Simulation summary

| Compound | Space group | Method | per cent change in a-axis length for a unit-cell volume change of 1 per cent | % change in c per 1% change in cell volume |
|---|---|---|---|---|
| EuPtGe₃ | I4mm, No. 107 | DFT (r2SCAN) | 0.35 | 0.30 |